Calculated properties

Q: What does r²SCAN-D4//ωB97X-D3(BJ) give for the NH$_2$⁻ + In(NH$_2$) fragmentation channel in DEA to gaseous In(NH$_2$)$_2$ (remark: not checked against measurements)?
A: The thermochemical reaction threshold ΔE(0 K) is 0.71 eV.